compound, system, functional, remark, result
gaseous CF2BrCF2, -, ωB97M-V//ωB97X-D3(BJ), not checked against measurements, IE_ad 8.69 eV
"amorphous Si2N2O with 1.7 NH2, 3.4 OH and 3.4 NH per nm²", "reaction O-H* + Hf(NMe2)4 → O-Hf(NMe2)3* + HNMe2 (with further changes of bonds; Hf(NMe2)4 = tetrakis(dimethylamido)hafnium), 1.18 nm² cell", optB88-vdW//r²SCAN+rVV10, r2SCAN+rVV10 missed its lab check on barriers; its edge-sharing tetrahedra may be unusually reactive; one patch of a glass that a learned potential made; the slab has a lower form, apparent barrier (transition state vs. separated reactants) -1.51 eV; largest barrier from a minimum on the path itself 0.16 eV
rutile-structured TiO₂ with Ti-site Sn substitution (1 in 8 f.u.), "(001) film at +2% biaxial strain, space group P1, the ideal rutile cell's axes a ≤ b", r²SCAN+rVV10, "not checked against measurements; functionals disagree on whether it's polar; the cell is polar, so this may be a frozen ferroelectric's response; undoped rutile TiO2 comes out much too soft; includes local shifts around the defects", P_ion (formal charges) 3.4 μC/cm²
gaseous Nb(OH)2, name: dihydroxoniobium, PBE0-D3(BJ)//ωB97X-D3(BJ), not checked against measurements, vertical ionisation energy (VIE) 7.18 eV; IE_ad 7.10 eV; vertical electron affinity 0.23 eV; EA (adiabatic) 0.26 eV; vertical detachment energy of the anion 0.25 eV
N_Se point defect in suspended monolayer 2H-WSe₂, -, r²SCAN+rVV10, not checked against measurements, "defect formation energy in the neutral charge state, with chemical potentials set by N₂ gas and solid Se 1.15 eV"
gaseous Pt(CO)2(CNMe), name: dicarbonyl(methyl isocyanide)platinum, ωB97X-D3(BJ), -, Hirshfeld charge of the platinum atom 0.10 e; charge per CO ligand (Hirshfeld) -0.10 e; Hirshfeld charge on the methyl isocyanide ligand 0.10 e
"NH3 adsorbed on fluorinated monoclinic HfO2(001), with 7.6 bridging F per nm²", "coverage 0.95 per nm², intact", RPBE-D3//r²SCAN+rVV10, "not checked against measurements; one of several forms of this termination; the surface is metastable, as it has a lower form", adsorption energy (negative if bound) -1.34 eV
monoclinic (P21/c) HfO2 with Y on 6.25% of the cation sites and compensating vacancies on 1.56% of the O sites, "stress-free, one quasi-random Hf30Y2O63 cell", hybrid DFT (HSE06), not checked against measurements, mean optical dielectric constant 4.21